First-principles data

compound, system, method, remark, ¹⁷O NMR quadrupolar coupling parameter C_Q [MHz]
InGaZnO4 in the amorphous phase, "O atom (bonded to 2 In and 2 Zn; 3.12 Å from the defect) at interstitial H (charge +1; as a hydroxyl; nearest metals Zn at 2.2 Å, In at 2.5 Å, In at 2.6 Å, Ga at 2.6 Å and In at 2.7 Å)", LAK on r²SCAN geometries, such values missed their lab check; a learned potential made the glass, 1.72